Computed values

1. free pair of neutral niobium and platinum atoms, lowest state found, referenced to the free atoms: scalar-relativistic CCSD(T) (remark: not checked against measurements) potential energy of interaction with the atoms 0.35 Å apart 10721.4 eV, potential energy of interaction with the atoms 0.7 Å apart 1137.7 eV, potential energy of interaction with the atoms 0.8 Å apart 672.4 eV, potential energy of interaction with the atoms 0.9 Å apart 400.1 eV, potential energy of interaction with the atoms 1 Å apart 241.3 eV
2. amorphous Al2O3 with 7.2 OH per nm², reaction [C6H6N]* + MoCl5 → Cl* + [C6H6N]MoCl4 at a full inhibitor layer of aniline (bound by aniline + OH* → C6H6N* + H2O; 4.5 per nm²), 1.11 nm² cell: rev-vdW-DF2//r2SCAN+rVV10 (remark: not checked against measurements; one patch of a glass that a learned potential made; the slab has a lower form) ΔE_rxn (separated reactants → separated products) -0.38 eV
3. dissociation of adsorbed AlHCl into adsorbed AlCl and H on the Al/Ni-terminated NiAl(110) surface: optB88-vdW//rev-vdW-DF2 (remark: the same calculation in rev-vdW-DF2 missed its lab check) forward barrier E_a,fwd, referenced to the adsorbed reactant 0.08 eV
4. a-HfO₂/a-InGaZnO₄ interface with a nearby oxygen vacancy, a-InGaZnO₄ side, 5.2 Å from interface 2, local coordination 1 Ga + 2 In: DFT (r2SCAN) (remark: one site in one model; includes a wider rearrangement of the stack; not converged with the cell's size; a lower structure may be missing; the same calculation in HSE06 missed its lab check) U_eff = E(q+1) + E(q−1) − 2E(q) at q = +1 -1.63 eV
5. reaction cyclo[CH(Si)CHCHCHCH]* → (Cp)* + Si* on Ni-terminated δ-Ni2Si(100) (axes b < a < c): r2SCAN+rVV10//rev-vdW-DF2 (remark: not checked against measurements; the surface itself rearranges) reaction energy at infinite separation of the adsorbed species 0.57 eV
6. clean W(110) vs. SiOCH modelled as methylated a-SiO₂ with 2.8 Si-CH₃/nm² and 1.4 OH/nm², initial uptake of tetrakis(dimethylamido)hafnium after the inhibitor aniline (100 Pa; a layer with a one-molecule gap in each cell wherever it stays), at 10 Pa precursor: transition-state theory on optB88-vdW//r2SCAN+rVV10 (no better than guessing on published processes) (remark: r2SCAN+rVV10 missed its lab check on sticking probabilities; first steps on ideal surfaces, not a film's selectivity; one patch of a glass that a learned potential made; the slab may have a lower form; this approach missed its lab check on selectivity; uptake on SiOCH is rough; uptake on W(110) may be too high) orders of magnitude by which uptake on W(110) is faster than on SiOCH at 150 °C 0.0, orders of magnitude by which uptake on W(110) is faster than on SiOCH at 250 °C 0.0, orders of magnitude by which uptake on W(110) is faster than on SiOCH at 350 °C 0.0
7. a free-standing (101) film of 5 cation layers cut from tetragonal (P42/nmc) ZrO2, indexed on a 3.6 × 3.6 × 5.2 Å cell, with 5 H2O taken up on each face per 45 Å² cell: one-shot HSE06 on r2SCAN+rVV10 orbitals and geometries (remark: this method missed its lab check; some molecules are loosely bound and turn easily; sensitive to the arrangement of H; the k-mesh can miss a band edge) ionization energy (IE) from the bulk VBM to the higher of the two faces' vacuum levels 7.30 eV, depth of the bulk valence band maximum below the lower of the two surface vacuum levels 6.09 eV
8. GaAs (110) surface, otherwise clean, reaction CH3* → CH3(g) (desorption of a radical) at a surface Ga atom, nothing adsorbed on one neighboring As, simulation cell of 1.35 nm²: r2SCAN+rVV10 (remark: not checked against measurements) E_des 1.35 eV
9. gas-phase reaction GeMe3(NEtMe) → GeHMe3 + MeN=CHMe: PBE0-D3(BJ) (remark: not checked against measurements) enthalpy of activation at 298 K (one step) 303.8 kJ mol⁻¹, entropy of activation at 298 K and 1 bar (one step) 2 J/(mol K)
10. surface reaction TiF₄* + AlH₃* ⟶ AlH₃F* + TiF₃* on the Al-terminated Al₃Ti(110) slab: RPBE//rev-vdW-DF2 (remark: this method puts whole depositions too far uphill) reaction energy at infinite separation of the adsorbed species 0.60 eV
11. Si, Oᵢ-In_Si, charge +1, Cs symmetry, local vibrational mode: the highest of 2, an asymmetric Si-O-Si stretch: DFT (r2SCAN) (remark: the structure may be metastable in r2SCAN) fraction of the mode's kinetic energy localized on the defect's O atom 0.76, fraction of the mode's kinetic energy on a Si atom 1.63 Å from the defect's O atom 0.18, fraction of the mode's kinetic energy on a Si atom 1.67 Å from the defect's O atom 0.06, displacement angle θ relative to ⟨111⟩ (defect O) 13 deg
12. amorphous In-Ga-Zn oxide (In:Ga:Zn = 3:1:2), Ga atom (bonded to 4 O; 3.67 Å from the defect) at interstitial H (charge +1; as a hydroxyl; nearest metals Zn at 2.5 Å, In at 2.5 Å, Zn at 2.7 Å, In at 2.8 Å and Ga at 3.5 Å): HSE06 on r2SCAN geometries (remark: such values missed their lab check; a learned potential made the glass; includes a lasting rearrangement of the glass) ⁷¹Ga NMR quadrupolar coupling parameter C_Q 13.2 MHz